Computed values

clean Ir(111), Ir atom (bonded to 6 O) of intact adsorbed Ir(acac)3, coverage 0.63 per nm² by PBEsol ΔSCF on r2SCAN+rVV10 geometries (remark: not checked against measurements; less sure for a transition metal in a compound) => core-level Ir 4f7/2 binding-energy shift (relative to Ir bonded to 6 O in gaseous Ir(acac)3, after adding the adsorbate-free surface's work function) 0.11 eV